DFT results

With MACE-MPA-0 (machine-learned potential), we obtain for Hf3GeC (Cmcm) (remark: without LO-TO splitting) a top optical phonon of 496 cm-1.